Q: What does DFT-PBEsol give for SnZnCu2Se2S2 (P-421m, No. 113) (2 + 2 superlattice)?
A: The volume per atom is 21.0 Å³/atom.

Q: What does vdW-DF-C09 give for CsBrF2 (R-3m, No. 166) (+1.5% biaxial strain in the (0001) plane, other dimensions held)?
A: The total energy per atom referenced to zero strain is 1.419 meV/atom and the mean in-plane stress σ∥ (positive = tensile) is 0.672 GPa.

Q: What does evGW@r²SCAN give for AlGaS2Se (Cm, No. 8)?
A: The calculated Eg is 3.84 eV.

Task: estimate the BLYP result for SnPbIn2KRb (Imm2, No. 44).
Answer: volume per atom 40.1 Å³/atom

Q: What does PET-OMAD-S (machine-learned potential) give for La2Cd2Sb2N (I4/mmm, No. 139)?
A: The ΔEf is -0.66 eV per atom.

Task: estimate the HISS result for SnIn2Cu6Rh3 (C2/m, No. 12).
Answer: electronic DOS in a window of about ±0.4 eV centered on the Fermi energy 0.236 states/eV per atom and mixing enthalpy with respect to P4/mmm RhCu2In and P4/mmm RhCu2Sn -9.092 meV/atom

Task: estimate the MS0 result for Ag3HF2 (P-3m1) (on the lattice of Na3HF2).
Answer: electronic DOS in a window of about ±0.2 eV centered on the Fermi energy 0.073 states/eV per atom

Task: estimate the DD-RSH-CAM result for PN2Br5 (P1, No. 1).
Answer: calculated minimum direct band gap 3.206 eV